Within harmonic transition-state theory on r2SCAN+rVV10//rev-vdW-DF2, the decomposition of HCOOH* into HCOO* and H* over Ir(211) with MeCp preadsorbed at 1.6 × 10¹⁴ cm⁻² (slab area 1.82 × 10⁻¹⁴ cm² per cell) (remark: the same calculation in rev-vdW-DF2 missed its lab check on clean surfaces' barriers; any barrier to entering the layer is left out) is found to have a log10 of the reaction probability per collision from the gas (300 °C, if the layer doesn't block it) of 0.0. Within harmonic transition-state theory on r2SCAN+rVV10//rev-vdW-DF2, the dissociation of adsorbed HCOOH into adsorbed CHOH and O on N(CH3)2-precovered Mo(110) (4.5 N(CH3)2 per nm²) (slab area 1.12 × 10⁻¹⁴ cm² per cell) (remark: the same calculation in rev-vdW-DF2 missed its lab check on clean surfaces' barriers; the layer rearranges into a higher form than its reference, and a lower one may exist; any barrier to entering the layer is left out) is found to have a log10 of the reaction probability per collision from the gas (300 °C, if the layer doesn't block it) of 0.0. the reaction (CH3)3CNH2* → CH3C(CH2)(CH3)NH2* + H* on Ru(0001) precovered with 2.9 tmm per nm² (1.02 nm² cell, tmm: trimethylenemethane) was studied in harmonic transition-state theory on RPBE//rev-vdW-DF2 (remark: may be too fast, as any rise to the separated fragments isn't counted), where its log10 of the reaction probability per collision from the gas (300 °C, if the layer doesn't block it) equals -31.2.